DFT results

HISS run on AuV in #11 finished: calculated band gap = 0.00 eV